Simulation summary

formula & method & remark & E_m of the substitutional In–Ru vacancy pair along [4-510] [eV] & activation energy for migration of the In interstitial or interstitialcy along [4-510] [eV] \\
\hline
In diffusion along the Σ7 (21-30)[0001] symmetric tilt grain boundary in hcp Ru & RPBE & the same calculation in r2SCAN missed its lab check; may depend on the cell's width & 3.38 & 3.91 \\